First-principles data

AgMgPt₂O₆ (space group Cmmm) | r2SCAN | electron effective mass along the b axis 1.8 m₀ | electron effective mass along [001] 3.0 m₀ | electron effective mass along the a axis 27 m₀
RbMnAuS₂ (space group Cmme) | r2SCAN+rVV10 | E_f -1.00 eV per atom
MgFeGa₄O₈ (space group Cm) | r2SCAN+U shifted to the HSE06 gap | long-wavelength limit of the optical refractive index n_∞ 1.92 | high-frequency relative permittivity 3.67 | optical constant n at 589 nm 1.96 | birefringence in the long-wavelength limit 0.007 | birefringence Δn at 589 nm 0.006 | direct absorption onset at α = 1 μm⁻¹ 3.68 eV
Zr2TiTe6 (space group C2/m) | r2SCAN+rVV10 | E_f -0.97 eV per atom
Sr₂FeN₂ (space group C2/m) | r2SCAN | average atomic basin volume of strontium from Bader analysis 19.2 Å^3 | average atomic basin volume of iron from Bader analysis 17.8 Å^3 | average atomic basin volume of nitrogen from Bader analysis 17.7 Å^3
Rb₂HgBrCl₃ (space group Immm) | r2SCAN+rVV10 | CBM effective mass 0.60 m₀
CeAgAl₃ (space group I4mm) | r2SCAN | occupation n_3p per Al atom 2.2 | barycentre of the filled part of the Al 3p band referenced to the Fermi energy -2.97 eV
BaZrP₂ (space group R3̄m) | r2SCAN+rVV10 | E_f -1.37 eV per atom
VNi₁₂Sb₃ (space group P4/mmm) | r2SCAN | average QTAIM charge of V 1.15 e | average QTAIM charge of Ni -0.17 e | average QTAIM charge of Sb 0.28 e
Ba₄CuGa₄ (space group P4₂/nmc) | r2SCAN | site-projected magnetic moment of Ba 0.05 Bohr magnetons
K2SrCuCl5 (space group Cmc21) | r2SCAN+rVV10 | electron effective mass along the a axis 0.34 m₀ | electron effective mass along [001] 0.49 m₀ | electron effective mass along the b axis 0.59 m₀
Rh₃PtGa₄ (space group I4/mmm) | r2SCAN | average QTAIM charge of Rh -0.62 e | average QTAIM charge of Pt -0.98 e | average QTAIM charge of Ga 0.71 e
VNiRhPt (space group I4̄m2) | r2SCAN | net spin moment 0.00 μ_B/atom
LiZrIrPb (space group F4̄3m) | r2SCAN shifted to the HSE06 gap | 589 nm absorption coefficient due to k-conserving transitions 0.00 per μm | η_max of an ideal 0.5 μm thick solar cell (direct transitions only) 12.1 %
Mg₂Pd₅Au₂ (space group C2/m) | r2SCAN | imaginary dielectric function ε_2 (interband only) at 0.5 eV 89 | imaginary dielectric function ε_2 (interband only) at 0.75 eV 50 | imaginary dielectric function ε_2 (interband only) at 1 eV 32 | imaginary dielectric function ε_2 (interband only) at 1.25 eV 26 | imaginary dielectric function ε_2 (interband only) at 1.5 eV 24 | imaginary dielectric function ε_2 (interband only) at 2 eV 17
ScWF₆ (space group R3̄) | r2SCAN+U | elastic stiffness constant C11 31.3 GPa | elastic stiffness constant C12 -12.6 GPa | elastic stiffness constant C13 15.2 GPa | elastic stiffness constant C33 45.2 GPa | elastic stiffness constant C44 37.6 GPa | elastic stiffness constant C14 -21.1 GPa
SrCaCd2F8 (space group I-4m2) | r2SCAN | splitting of the top two valence bands 0.00 eV
Zr₃NiIrCuAl₃ (space group P6̄), 193Ir Mössbauer spectrum | r2SCAN | chemical isomer shift of Ir relative to iridium metal 2.10 mm/s
TaSeS (space group R3m) | r2SCAN+rVV10 | site-projected magnetic moment of Ta 0.32 Bohr magnetons | site-projected magnetic moment of S 0.03 Bohr magnetons
C4H8AgNO4S2 (space group P21/c) | r2SCAN+rVV10 shifted to the HSE06 gap | direct absorption onset at α = 1 μm⁻¹ 4.04 eV | theoretical absorption onset energy minus bandgap 0.22 eV | direct absorption onset at α = 10 μm⁻¹ 5.84 eV | 589 nm absorption coefficient due to k-conserving transitions 0.00 per μm | η_max of an ideal 0.5 μm thick solar cell (direct transitions only) 0.1 %
NaTlP2O7 (space group P-1) | r2SCAN | occupation n_2p per O atom 5.0 | O 2p-band center vs. VBM (occupied states) -2.72 eV
Ho₂CdGe₂ (space group P4/mbm) | r2SCAN | imaginary dielectric function ε_2 (interband only) at 0.5 eV 24 | imaginary dielectric function ε_2 (interband only) at 0.75 eV 20 | imaginary dielectric function ε_2 (interband only) at 1 eV 19 | imaginary dielectric function ε_2 (interband only) at 1.25 eV 19 | imaginary dielectric function ε_2 (interband only) at 1.5 eV 20 | imaginary dielectric function ε_2 (interband only) at 2 eV 19
Fe₄Rh₅Pt (space group P4/mmm) | r2SCAN | imaginary dielectric function ε_2 (interband only) at 0.5 eV 51 | imaginary dielectric function ε_2 (interband only) at 0.75 eV 50 | imaginary dielectric function ε_2 (interband only) at 1 eV 44 | imaginary dielectric function ε_2 (interband only) at 1.25 eV 34 | imaginary dielectric function ε_2 (interband only) at 1.5 eV 31 | imaginary dielectric function ε_2 (interband only) at 2 eV 28
Y₅Fe (space group C2/m) | r2SCAN | modulus of elasticity in shear 26.9 GPa | modulus of elasticity 66.8 GPa | ν 0.24 | density 4.72 g cm⁻³ | hydrostatic bulk modulus 43.1 GPa | A_U 0.29